α-quartz GeO2 [P3121], Al_Ge-P_Ge, charge 0, atom: O with 1 P at 1.50 Å and 1 Al at 1.81 Å, 1.5 Å from the defect by HSE06 ΔSCF on r2SCAN geometries (remark: such values missed their lab check) -> core-level O 1s binding-energy shift (relative to the perfect crystal) 0.69 eV